DFT results

Li2PdAuCd4 (P4/mmm) / r2SCAN / formation energy from the elements -0.39 eV/atom